DFT results

P_S in Hf₂S [P6₃/mmc] (1 in 8) was studied in DFT (PBE), where its substitution energy equals 0.45 eV. Within DFT (PBEsol), Ga_Sn in SnMgO₂ [P2₁/m] (1 in 8) is found to have a substitution energy of 0.73 eV. Cd substituting for Sr in calcite-type SrCO3 [R-3c] (1 in 8) was studied in PBEsol+D3(BJ) (remark: doubtful: it includes the strain energy of another functional's geometry), where its substitution energy equals 4.95 eV. A substitutional vanadium impurity at the hafnium site in Hf₂GeSiTe₂ [P4̄m2] (1 in 8) was studied in DFT (PBEsol), where its substitution energy equals 1.78 eV. F substituting for O (4-fold site) in Na4SeSO8 [F222] (1 in 16) was studied in DFT (r2SCAN), where its substitution energy equals -0.35 eV. Mn_Fe in orthorhombic FeSe₂ (1 in 8) was studied in MACE-MPA-0+D3(BJ) (machine-learned potential), where its substitution energy equals 0.26 eV. Within MACE-MPA-0 (machine-learned potential), Se_As in B₆As [R3̄m] (1 in 4) is found to have a substitution energy of -0.15 eV. Within DFT (PBE), As_Se in Sn₃SeTe₂ [P3̄m1] (under -0.75% of biaxial strain in the (0001) plane ({111} on the underlying cubic axes), 1 in 4) is found to have a substitution energy of 0.76 eV. Within PET-OMat-S+D3(BJ) (machine-learned potential), Zn_In in InGa₃As₄ [Amm2] (1 in 4) is found to have a substitution energy of 0.03 eV. Ge_Al in RuAl [R3̄m] (under -1.5% of biaxial strain in the (111) plane, 1 in 16) was studied in DFT (PBEsol), where its substitution energy equals 0.26 eV. Within DFT (PBE), Sn substituting for In in ZnInAlS4 [R3m] (1 in 4) is found to have a substitution energy of 0.85 eV. Within DFT (r2SCAN), Si_Ga in YTi₂Ga₄ [I4/mmm] (1 in 16) is found to have a substitution energy of -0.06 eV. S_As in In₂PAs [P4̄m2] (1 in 8) was studied in DFT (PBE), where its substitution energy equals -0.01 eV. Within DFT (PBE), Nb substituting for W (site 1 of 2) in WSiC2 [P3m1] (1 in 8) (remark: doubtful: it includes the strain energy of another functional's geometry) is found to have a substitution energy of -0.79 eV. Within PET-OMAD-S (machine-learned potential), As_Ge (5-fold site) in LaIrGe₃ [I4mm] (1 in 15) is found to have a substitution energy of -0.19 eV. P_Te (site 2 of 3) in As₂Te₃ [C2/m] (1 in 18) was studied in PBE+D3(BJ) (remark: doubtful), where its substitution energy equals 0.74 eV. Within DFT (PBE), Te_Se in Sn₂S₃Se [Imm2] (1 in 4) is found to have a substitution energy of 0.56 eV. Ga substituting for Ge (next to 3 Se) in a sheet of Ge3SSeTe (1 in 12) was studied in rev-vdW-DF2 (remark: doubtful), where its substitution energy equals -0.40 eV. Ge_Al (site 1 of 2) in In₄Al₂As₅Sb [P1] (1 in 4) was studied in DFT (PBEsol), where its substitution energy equals 1.25 eV. Cu substituting for Mg in MgZn3O4 [P3m1] (1 in 4) was studied in DFT (r2SCAN), where its substitution energy equals 5.10 eV. Hg_In in corundum-type In₂O₃ [R3̄c] (1 in 12) was studied in DFT (r2SCAN), where its substitution energy equals 5.21 eV. Rb substituting for K (20-fold site) in K3NaS2O8 [P-3m1] (1 in 9) was studied in DFT (PBEsol), where its substitution energy equals 0.13 eV. Within DFT (PBE), F_O (next to 3 Mg and 3 Zn) in Mg₃ZnO₄ [P2₁/m] (1 in 16) is found to have a substitution energy of 1.19 eV. Within DFT (PBEsol), B substituting for Ge (next to 1 Ge and 3 Si) in Ge3Si [P63mc] (under -1.6% of biaxial strain in the (0001) plane, 1 in 24) is found to have a substitution energy of 0.57 eV.